Calculated properties

CCSD(T)//ωB97X-D3(BJ) gives the gas-phase dissociative electron attachment e⁻ + Mo(EtCp) → Mo⁻ + EtCp (remark: not checked against measurements) a thermochemical threshold energy at 0 K of 1.60 eV.